HSE06 hybrid DFT predicts that the (10-10) face of scandium platinum telluride (Sc<sub>6</sub>PtTe<sub>2</sub>) (#189) (6.7 Å film) has a calculated band gap of 0.0 eV.
mTASK gives a neutral Al-on-Pd antisite (11-fold site) in HfPd5Al (P4/mmm) (56-atom cell) a density of states N(E) averaged over approximately E<sub>F</sub> ± 0.4 eV of 0.132 states/eV per atom.
r2SCAN meta-GGA predicts that the (110) face of Ti-Cu compound Ti<sub>3</sub>Cu<sub>2</sub> (#139) (4.3 Å film) has a density of states N(E) averaged over approximately E<sub>F</sub> ± 0.2 eV of 0.854 states/eV per atom.
r2SCAN+rVV10 predicts that the (001) surface of LaCrS3 (Pnma) (19.4 Å film) has a net magnetic moment μ of 0.6 μB/atom.